AlNiTiLi (space group F4̄3m) was studied in PBE, where its D_calc equals 4.45 g cm⁻³, its formation energy ΔEcp relative to the most competing phases equals -47 meV/atom and its atomisation energy per atom equals 4.24 eV atom⁻¹. Co₂NiCa₄O₉ (space group P1) was studied in r2SCAN, where its D_calc equals 4.37 g cm⁻³, its formation energy ΔEcp relative to the most competing phases equals 61 meV/atom and its atomisation energy per atom equals 5.20 eV atom⁻¹. GaBeHf (space group P6₃/mmc) was studied in r2SCAN, where its D_calc equals 9.64 g cm⁻³, its formation energy ΔEcp relative to the most competing phases equals -10 meV/atom, its atomisation energy per atom equals 4.81 eV atom⁻¹ and its N(EF) equals 0.28 per eV per atom. cubic perovskite cesium cadmium chloride was studied in PBE, where its D_calc equals 3.86 g cm⁻³, its formation energy ΔEcp relative to the most competing phases equals 15 meV/atom and its atomisation energy per atom equals 2.67 eV atom⁻¹. In experiments on CsCdCl3 (P63/mmc), the density is 3.96 g/cm³ (single crystal, measured density).